- V_Ge near the interface of SiO2 on strain-relaxed Si0.25Ge0.75(001), 6.1 Å into the Si0.25Ge0.75 from interface 2, at a site bonded to 3 Ge + 1 Si, Fermi level at the VBM of Si0.25Ge0.75, against Ge: HSE06 (remark: one site in one model; not checked against measurements) formation energy (charge 0) 3.56 eV, formation energy (charge -1) 3.74 eV, formation energy (charge -3) 5.16 eV, formation energy (charge -4) 6.26 eV
- CCHCHCHCC adsorbed on Ir(111) already carrying 3.9 N adatoms per square nanometre, 1.03 nm² cell: optB88-vdW//rev-vdW-DF2 (remark: the same calculation in rev-vdW-DF2 missed its lab check on clean surfaces) formation energy (against CH4(g) and H2(g)) 7.26 eV, change in adsorption energy from the clean surface (positive if weaker) 0.92 eV
- Cu(CH3C(CH2)CH3) adsorbed on Al/Cu-terminated θ-CuAl2(101): RPBE//rev-vdW-DF2 (remark: the same calculation in rev-vdW-DF2 missed its lab check) formation energy (against Cu(s), CH4(g) and H2(g)) 3.61 eV
- Ag [No. 225], neutral point defect Vac_Ag: PBEsol on r2SCAN geometries (remark: not checked against measurements) formation energy 0.99 eV
- atomic O adsorbed on Mo(321) precovered with 6.3 Br per nm², 1.11 nm² cell: r2SCAN+rVV10//rev-vdW-DF2 (remark: the same calculation in rev-vdW-DF2 missed its lab check on clean surfaces) formation energy (against H2O(g) and H2(g)) -1.51 eV, change in adsorption energy from the clean surface (positive if weaker) 0.43 eV
- gallium vacancy near the heterointerface of pseudomorphic Al0.5Ga0.5N grown on GaN(0001), 1.0 Å into the Al0.5Ga0.5N from interface 2, the N face, (000-1), of GaN against Al0.5Ga0.5N, at a site bonded to 4 N, Fermi level at the VBM of GaN, against α-Ga: r2SCAN (remark: one site in one model; a broken-symmetry spin state; not checked against measurements) formation energy (charge +1) 7.53 eV
- RhO(chd) adsorbed on Rh(100), chd: 1,3-cyclohexadiene: optB88-vdW//rev-vdW-DF2 (remark: the same calculation in rev-vdW-DF2 missed its lab check) formation energy (against Rh(s), CH4(g), H2O(g) and H2(g)) 5.04 eV
- NH2NH adsorbate on Ru(0001) predosed with 1.3 cod per square nanometre, 1.59 nm² cell, cod: 1,5-cyclooctadiene: rev-vdW-DF2 (remark: this method missed its lab check on clean surfaces) formation energy (against NH3(g) and H2(g)) 0.38 eV
- SiH3 on the Si-terminated (110) surface of Mo3Si precovered with 5.9 I/nm², 1.35 nm² cell: r2SCAN+rVV10//rev-vdW-DF2 (remark: the same calculation in rev-vdW-DF2 missed its lab check on clean surfaces; an adsorbed state may be short-lived) formation energy (against SiH4(g) and H2(g)) 0.24 eV, change in adsorption energy from the clean surface (positive if weaker) 1.55 eV
- V_Ga near the Al2SiO5/(0001)-oriented GaN interface, 1.5 Å into the GaN from interface 2, the N face, (000-1), of GaN against Al2SiO5, at a site bonded to 4 N, Fermi level at the VBM of GaN, against α-Ga: HSE06 (remark: one site in one model; the defect moves or rebonds away from this site; includes a wider rearrangement of the stack; not converged with the cell's size; a hybrid's energy for a metal is a doubtful reference; not checked against measurements) formation energy (charge +4) 1.08 eV, formation energy (charge +3) 1.63 eV
- interstitial O near the interface of SiO2 on Si(111), 6.2 Å into the amorphous SiO2 from interface 1, bonded to 2 Si at charge 0, bonded to 2 Si at charge -2, Fermi level at the VBM of Si, against O2 molecules: HISS (remark: one site in one model; the defect moves or rebonds away from this site; not checked against measurements) formation energy (charge 0) 1.67 eV
- adsorbed Ni(cyclo[CCHCHCHCH]) on an NiAl(100) surface with an Al top layer: RPBE//rev-vdW-DF2 (remark: the same calculation in rev-vdW-DF2 missed its lab check) formation energy (against Ni(s), CH4(g) and H2(g)) 5.60 eV